Calculated properties

Compound & Space group & Case & Functional & Result \\
\hline
Ca$_3$Al & Pm$\bar{3}$m & - & r2SCAN meta-GGA & bulk elastic modulus 26 GPa \\
sulvanite Cu$_3$TaTe$_4$ & - & - & r2SCAN meta-GGA & aa component of the lattice thermal conductivity tensor at 300 K (BTE with r2SCAN force constants) 4.38 W m⁻¹ K⁻¹; κ$_L$ along b at 300 K (r2SCAN, phonon BTE) 4.38 W m⁻¹ K⁻¹; lattice thermal conductivity κ$_L$ in the c direction at 300 K from the phonon BTE with the r2SCAN functional 4.38 W m⁻¹ K⁻¹; κ-weighted median phonon MFP (r2SCAN, BTE, 300 K) 68.6 nm; isotropic average of the lattice thermal conductivity tensor at 300 K without isotopic disorder (phonon Boltzmann equation, r2SCAN meta-GGA) 4.43 W m⁻¹ K⁻¹; four-phonon scattering fraction for heat-carrying modes at 300 K from the Boltzmann transport equation with r2SCAN 7.9 % \\
InSbS$_4$ & P2/m & - & strained cells' stresses (r²SCAN+rVV10) & longitudinal modulus used as AMSET input 63 GPa \\
Zr$_4$Ag$_2$O & Fd$\bar{3}$m & - & r2SCAN meta-GGA & bulk elastic modulus 140 GPa \\
InSb$_2$Se$_3$ & P$\bar{3}$m1 & - & r²SCAN+rVV10 & heat of formation -0.38 eV/atom \\
Hf$_2$TaGe$_2$ & P4/mbm & (111) slab & r2SCAN meta-GGA & electron work function 4.26 eV \\
Li$_2$LaGa$_4$ & R$\bar{3}$m & - & r²SCAN+D4 & density 5.52 g cm⁻³; decomposition energy ΔE$_d$ (compound minus competing phases) 2 meV atom⁻¹; D(E$_F$) 0.20 per eV per atom \\
SrLaMgNbO$_6$ & Pc & (111) slab & r2SCAN meta-GGA & surface energy 1.32 J/m2 \\